Within r²SCAN, the 24 In atoms in reduced-density amorphous InGaZnO4 (ρ = 5.24 g cm⁻³) (defect-free quenched configuration #5) (remark: such values missed their lab check, which had only other elements; a learned potential made the glass) is found to have an average magnitude of the ¹¹⁵In quadrupole coupling constant C_Q over all In atoms of 218 MHz, a mean absolute value of C_Q (e²qQ/h) for ¹¹⁵In in the 17 InO5 polyhedra of 208 MHz and a mean absolute value of C_Q (e²qQ/h) for ¹¹⁵In in the 6 InO6 polyhedra of 232 MHz.